[r²SCAN] Nb5Ge3B (P63/mcm): pressure coefficient of the highest-frequency mode = 3.3 cm-1/GPa, Grüneisen constant of the highest-frequency vibration = 1.12, minimum phonon Gruneisen parameter with a low-frequency cutoff of 50 cm-1 = 0.6, B = 198 GPa
[r²SCAN+rVV10] Ba2Cu2ZrSe5 (C2/m): ΔEf = -1.53 eV atom⁻¹
[r²SCAN] LiP5 (Pna2_1): electron Fröhlich parameter αe = 0.603, Eb (electron polaron) = 13 meV, polaron effective mass m*p (electron) = 0.45 m₀, Fröhlich polaron coupling constant for holes = 0.696, stabilisation energy of the hole polaron = 15 meV, hole effective mass including the polaron correction = 0.68 m₀
[r²SCAN+rVV10] CrPSe2S2 (C2/m) (remark: without LO-TO splitting): highest phonon wavenumber at q = 0 (without LO–TO splitting) = 583 cm-1
[PBEsol+SOC] ThSi (Pnma): superconducting pairing gap = 0.074 meV, London magnetic penetration depth = 96 nm, coherence length = 550 nm, renormalized Sommerfeld coefficient γ0(1 + λep) = 4.7 mJ/(K² mol of formula units), density of states at the Fermi level for both spins = 0.69 per eV per atom, plasma frequency ωp = 2.5 eV
[r²SCAN+rVV10] ScGaTe3 (Pnma) (remark: without LO-TO splitting): highest phonon wavenumber at q = 0 (without LO–TO splitting) = 259 cm-1
[r²SCAN] CaScO(AsO4) (C2/c): high-frequency relative permittivity = 3.44, ionic contribution to the dielectric constant = 11.6, index of refraction (n) = 1.85, Δn = 0.129, reflectivity below the band gap = 0.089, electronic part of the polarisability (αel) = 11.1 Å³ per formula unit
[r²SCAN+rVV10] Cs2Sn(NH2)6 (P-3): r.m.s. amplitude of thermal vibration of H along the c-axis at T = 298 K = 0.195 angstrom, root-mean-square displacement of hydrogen perpendicular to the c axis at 298 K = 0.212 angstrom
[r²SCAN] La6MnSn2S14 (P3), calculated at 300 K: median mean free path of heat carriers = 48 nm, v_median of heat-carrying phonons = 2.5 km s⁻¹, median lifetime of the phonons responsible for heat conduction = 14 ps
[r²SCAN] L21 Fe2VGa: square root of the per-axis mean-square displacement (MSD) of Fe at 0 K = 0.039 angstrom, square root of the per-axis mean-square displacement (MSD) of V at 0 K = 0.040 angstrom, square root of the per-axis mean-square displacement (MSD) of Ga at 0 K = 0.038 angstrom
[r²SCAN] La4O4Se3 (Amm2) (remark: signs depend on the cell's orientation): electronic contribution to the electro-optic coefficient r51 = 3.45 pm/V, electronic contribution to the electro-optic coefficient r13 = 1.56 pm/V, electronic contribution to the electro-optic coefficient r33 = 0.37 pm/V, electronic contribution to the electro-optic coefficient r23 = -0.07 pm/V, electronic contribution to the electro-optic coefficient r42 = -0.07 pm/V
[r²SCAN and r²SCAN+rVV10] NbOI3 (C2) (remark: signs depend on the cell's orientation): ionic contribution to the clamped EO tensor element r22 = -20.5 pm/V, ionic contribution to the clamped EO tensor element r32 = -3.25 pm/V, ionic contribution to the clamped EO tensor element r12 = -2.46 pm/V, ionic contribution to the clamped EO tensor element r43 = -0.98 pm/V, ionic contribution to the clamped EO tensor element r61 = -0.41 pm/V, ionic contribution to the clamped EO tensor element r52 = -0.53 pm/V